{"compound": "Ga2Al2PAs2Sb", "space_group": "P2", "method": "r2SCAN", "Vickers hardness (empirical estimate) [GPa]": 6.598, "longitudinal speed of sound in a polycrystal [km/s]": 5.451, "transverse speed of sound in a polycrystal [km/s]": 3.170, "elastic Debye temperature [K]": 364.7}
{"compound": "In4AsN3", "space_group": "P-43m", "method": "r2SCAN+rVV10", "Vickers hardness (empirical estimate) [GPa]": 5.951, "longitudinal speed of sound in a polycrystal [km/s]": 4.972, "transverse speed of sound in a polycrystal [km/s]": 2.451, "elastic Debye temperature [K]": 311.3}
{"compound": "Al6AsP2Sb3", "space_group": "Cm", "method": "PBE", "Vickers hardness (empirical estimate) [GPa]": 5.260, "longitudinal speed of sound in a polycrystal [km/s]": 5.447, "transverse speed of sound in a polycrystal [km/s]": 3.122, "elastic Debye temperature [K]": 349.9}
{"compound": "In4P3Sb", "space_group": "P-43m", "method": "PET-MAD-S 1.6 (machine-learned potential)", "Vickers hardness (empirical estimate) [GPa]": 3.981, "longitudinal speed of sound in a polycrystal [km/s]": 4.316, "transverse speed of sound in a polycrystal [km/s]": 2.290, "elastic Debye temperature [K]": 251.4}
{"compound": "Al4AsP3", "space_group": "P-43m", "method": "PBEsol+D3(BJ)", "Vickers hardness (empirical estimate) [GPa]": 6.660, "longitudinal speed of sound in a polycrystal [km/s]": 7.247, "transverse speed of sound in a polycrystal [km/s]": 3.978, "elastic Debye temperature [K]": 482.1}
{"compound": "GaAl5As3P3", "space_group": "Pmm2", "method": "PBE", "Vickers hardness (empirical estimate) [GPa]": 6.612, "longitudinal speed of sound in a polycrystal [km/s]": 6.368, "transverse speed of sound in a polycrystal [km/s]": 3.665, "elastic Debye temperature [K]": 431.3}
{"compound": "Al4Sb3As", "space_group": "P-43m", "method": "MACE-MPA-0 (machine-learned potential)", "Vickers hardness (empirical estimate) [GPa]": 4.031, "longitudinal speed of sound in a polycrystal [km/s]": 4.747, "transverse speed of sound in a polycrystal [km/s]": 2.568, "elastic Debye temperature [K]": 280.6}
{"compound": "willemite-II trisilicon tetranitride", "space_group": "I-43d", "method": "r2SCAN", "Vickers hardness (empirical estimate) [GPa]": 24.87, "longitudinal speed of sound in a polycrystal [km/s]": 11.91, "transverse speed of sound in a polycrystal [km/s]": 6.875, "elastic Debye temperature [K]": 1071, "experiment": "Si3N4 (amorphous): transverse speed of sound = 6200 m/s (298 K); Si3N4 (phase not stated): Knoop hardness = 1700 kgf/mm² (HK 50), longitudinal speed of sound = 10607 m/s (ceramic), Debye temperature = 1150 K"}
{"compound": "Al3Ga2InP6", "space_group": "P31m", "method": "PBEsol", "Vickers hardness (empirical estimate) [GPa]": 6.646, "longitudinal speed of sound in a polycrystal [km/s]": 6.430, "transverse speed of sound in a polycrystal [km/s]": 3.586, "elastic Debye temperature [K]": 430.4}